DFT results

crystal & system & functional & remark & nearest surface Mo distance from adsorbate H [Å] & H–H bond length in the adsorbate [Å] \\
\hline
H2 adsorbed on Mo(110) precovered with 1.1 PhEt per nm² & 1.75 nm² cell, PhEt: ethylbenzene & rev-vdW-DF2 & it may split as it lands & 1.91 & 0.87 \\